compound; symmetry; case; method; result; observed
BaSr2Ga2Si2; Immm; -; r2SCAN; "lattice parameter a 4.208 Å; unit-cell edge length b 4.946 Å; c lattice constant 19.00 Å; density 4.267 g cm⁻³; mean NN distance 2.888 Å; minimum interatomic distance 2.516 Å"; -
ilmenite-type ZnTiO3; R-3; Cd substituting for Zn, 25% Cd; HSE06; "lattice parameter a 5.113 Å; c lattice constant 14.14 Å; average nearest-neighbor distance at the 6-coordinate dopant site 2.285 Å; volume change per atom 3.474 %"; -
tetragonal ordered ZnGe0.5Si0.5N2; I-4; In on the Ge site, on 1 of 4 sublattice sites; r2SCAN; "lattice parameter a 4.511 Å; c lattice constant 8.697 Å; average nearest-neighbor distance at the 4-coordinate dopant site 2.097 Å; volume change per atom 2.553 %"; -
rhombohedral CsLaTe2; R3m; S on the Te site (site 1 of 2), on 1 of 14 sublattice sites; r2SCAN; "lattice parameter a 4.716 Å; c lattice constant 26.98 Å; average nearest-neighbor distance at the 3-coordinate dopant site 2.923 Å; volume change per atom -1.758 %"; -
Ca2IrPd3Sn4; P-4m2; -; r2SCAN; "lattice parameter a 4.394 Å; c lattice constant 11.33 Å"; -
monoclinic Ta2W3Mo2; C2/m; Ti on the Ta site, on 1 of 8 sublattice sites; r2SCAN; "lattice parameter a 4.543 Å; unit-cell edge length b 3.180 Å; c lattice constant 15.92 Å; average nearest-neighbor distance at the 8-coordinate dopant site 2.778 Å; volume change per atom -0.363 %"; -
orthorhombic WAlO4; Cmmm; Ta on the W site, on 1 of 4 sublattice sites; r2SCAN; "lattice parameter a 6.343 Å; unit-cell edge length b 6.601 Å; c lattice constant 2.869 Å; average nearest-neighbor distance at the 6-coordinate dopant site 1.990 Å; volume change per atom 1.133 %"; -
monoclinic SrLa2InN; P2/m; Al on the In site, on 1 of 6 sublattice sites; r2SCAN; "lattice parameter a 5.131 Å; unit-cell edge length b 5.130 Å; c lattice constant 5.245 Å; average nearest-neighbor distance at the 12-coordinate dopant site 3.641 Å; volume change per atom -0.367 %"; -
hexagonal Zr3Ti3CoSe2; P-62m; Cl on the Se site, 8.33% Cl doping; r2SCAN; "lattice parameter a 7.155 Å; c lattice constant 3.497 Å; average nearest-neighbor distance at the 9-coordinate dopant site 2.782 Å; volume change per atom -0.316 %"; -
orthorhombic K2TlCl3; Immm; -; HSE06; "lattice parameter a 4.523 Å; unit-cell edge length b 6.399 Å; c lattice constant 13.61 Å; density 3.279 g cm⁻³; mean NN distance 3.175 Å; mean bond length at the Tl site for 6-fold coordination 3.236 Å"; -
δ′-Ti2N; -; Zr on the Ti site, on 1 of 20 sublattice sites; r2SCAN; "lattice parameter a 4.151 Å; c lattice constant 8.896 Å; average nearest-neighbor distance at the 3-coordinate dopant site 2.192 Å; volume change per atom 1.579 %"; -
orthorhombic Cu3AsS2Se2; Fmm2; P on the As site, on 1 of 4 sublattice sites; r2SCAN; "lattice parameter a 7.554 Å; unit-cell edge length b 7.680 Å; c lattice constant 10.73 Å; average nearest-neighbor distance at the 4-coordinate dopant site 2.203 Å; volume change per atom -1.262 %"; -
trigonal Hf3SSe3Te2; P3m1; -; r2SCAN+D3(BJ); "lattice parameter a 3.794 Å; c lattice constant 19.14 Å"; -
triclinic ordered Bi2S0.5Te2.5; P1; -; rVV10; "lattice parameter a 4.421 Å; unit-cell edge length b 7.644 Å; c lattice constant 10.62 Å"; -
Ti2GaN MAX phase; -; Pb on the Ti site, 25% Pb doping; r2SCAN; "lattice parameter a 3.120 Å; c lattice constant 14.81 Å; average nearest-neighbor distance at the 3-coordinate dopant site 3.072 Å; volume change per atom 21.09 %"; -
hexagonal Ti2AlN; P63/mmc; Pt on the Al site, 5.56% Pt doping; r2SCAN; "lattice parameter a 2.977 Å; c lattice constant 13.62 Å; average nearest-neighbor distance at the 12-coordinate dopant site 2.867 Å; volume change per atom 0.043 %"; -
tetragonal Sc5RhAg4; P4/mmm; Hf on the Sc site (next to 8 Ag), on 1 of 20 sublattice sites; r2SCAN; "lattice parameter a 3.339 Å; c lattice constant 17.23 Å; average nearest-neighbor distance at the 8-coordinate dopant site 2.898 Å; volume change per atom 0.015 %"; -
SrRh6SbAs3; P-6m2; -; r2SCAN; "lattice parameter a 7.360 Å; c lattice constant 3.882 Å"; -
tetragonal CdSiN2; I-42d; -; r2SCAN; "lattice parameter a 4.801 Å; c lattice constant 8.164 Å"; -
orthorhombic GeSi2; Fmmm; In on the Ge site (next to 2 Ge and 2 Si), on 1 of 12 sublattice sites; r2SCAN; "lattice parameter a 3.898 Å; unit-cell edge length b 9.449 Å; c lattice constant 29.19 Å; average nearest-neighbor distance at the 4-coordinate dopant site 2.579 Å; volume change per atom 1.246 %"; -
rhombohedral Y8PTe4Se3; R-3m; -; r2SCAN; "lattice parameter a 8.352 Å; c lattice constant 21.05 Å"; -
chalcopyrite AgGaSe2; I-42d; Ti substituting for Ga, 1 in 8; r2SCAN; "lattice parameter a 6.003 Å; c lattice constant 11.11 Å; average nearest-neighbor distance at the 4-coordinate dopant site 2.472 Å; volume change per atom 0.538 %"; -
La2AuCu4Si3; C222; Ga substituting for Si (4-fold site), 1 in 9; PBEsol; "lattice parameter a 5.901 Å; unit-cell edge length b 5.909 Å; c lattice constant 9.906 Å; average nearest-neighbor distance at the 4-coordinate dopant site 2.597 Å; volume change per atom 0.542 %"; -
rock-salt NpTe; -; Br on the Te site, on 1 of 16 sublattice sites; PBEsol; "lattice parameter a 6.079 Å; average nearest-neighbor distance at the 6-coordinate dopant site 2.974 Å; volume change per atom -0.978 %"; -
hexagonal La3Pt2In3; P-62m; -; PBEsol; "lattice parameter a 7.782 Å; c lattice constant 3.885 Å"; -
tetragonal CuSbAs2; I-42d; Sn on the Sb site, on 1 of 8 sublattice sites; r2SCAN; "lattice parameter a 5.753 Å; c lattice constant 11.66 Å; average nearest-neighbor distance at the 4-coordinate dopant site 2.636 Å; volume change per atom -0.398 %"; -
body-centered cubic Ta; -; -; r2SCAN; lattice parameter a 3.306 Å; a = 3.31 Å (bcc)
monoclinic YCu6Ga6; C2/m; Si on the Ga site (site 3 of 3), on 1 of 12 sublattice sites; r2SCAN; "lattice parameter a 9.800 Å; unit-cell edge length b 8.648 Å; c lattice constant 5.112 Å; average nearest-neighbor distance at the 6-coordinate dopant site 2.473 Å; volume change per atom -0.469 %"; -
hexagonal MgRh6Si4; P-6m2; Sb on the Si site (9-fold site), on 1 of 12 sublattice sites; r2SCAN; "lattice parameter a 7.092 Å; c lattice constant 3.622 Å; average nearest-neighbor distance at the 9-coordinate dopant site 2.601 Å; volume change per atom 2.258 %"; -
SrPdPO5; C2/c; -; r2SCAN; "lattice parameter a 6.451 Å; unit-cell edge length b 10.46 Å; c lattice constant 6.744 Å"; -
tetragonal Ni8P; I4/mmm; Pt on the Ni site (next to 11 Ni and 1 P), on 1 of 24 sublattice sites; r2SCAN; "lattice parameter a 7.353 Å; c lattice constant 3.544 Å; average nearest-neighbor distance at the 12-coordinate dopant site 2.531 Å; volume change per atom 2.238 %"; -
orthorhombic ordered PbSe0.5Te0.5; Imma; Sb on the Te site (site 2 of 2), 25% Sb doping; r2SCAN; "lattice parameter a 8.957 Å; unit-cell edge length b 12.65 Å; average nearest-neighbor distance at the 6-coordinate dopant site 3.117 Å; volume change per atom -1.718 %"; -